Computed values

triclinic Mg7NiSi4O16 in P-1, no. 2
functional: r2SCAN+U
Vzz(Ni): -1.58 ×10²¹ V/m²
EFG asymmetry (Ni): 0.55
magnitude of the Ni quadrupole coupling constant: 6.19 MHz
maximum nickel nuclear quadrupole resonance (NQR) frequency: 3.25 MHz

rhombohedral Fe4CoGa2 in R-3m, no. 166
functional: r2SCAN
real permittivity ε′ at 633 nm: -3.7
imaginary part of the dielectric function at 633 nm: 18

monoclinic SrYb(CN2)Cl2 in Cm, no. 8
functional: r2SCAN with spin–orbit coupling
valence-band spin splitting: 15 meV
conduction band spin-splitting energy: 0.00 meV

Zr2Zn16Ga in R3m
functional: r2SCAN
average interband contribution to Im(ε) in the 800–2500 nm range: 38

triclinic Li2PaPuCl8 in P-1, no. 2
functional: r2SCAN+rVV10
heat of formation: -2.2 eV per atom

Rb2BaMgF6 in P21/c
functional: r2SCAN
heat of formation: -3.5 eV per atom

tetragonal InSn2Br5 in I4/mcm, no. 140, 119Sn Mössbauer spectroscopy
functional: r2SCAN+rVV10
Sn isomer shift relative to CaSnO3 or SnO2: 3.97 mm/s
quadrupole splitting (QS) at the Sn site: -0.99 mm/s
Vzz(Sn): 11.1 ×10²¹ V/m²
EFG asymmetry (Sn): 0.71

orthorhombic TaRuRhIr in Pmmm, no. 47
functional: r2SCAN
ρ × λ (worst axis): 9.28 ×10⁻¹⁶ Ω m²